First-principles data

Formula; System; Method; Remark; Energy barrier from the initial state to the transition state [eV]
a regular O atom near the interface of amorphous Al2O3 on β-Ga2O3(-201); 5.0 Å into the amorphous Al2O3 from interface 1, total charge +1, reaction: O-H → H on another O, sought towards the channel's middle; HISS; "one path at one site in one model; not checked against measurements"; 0.98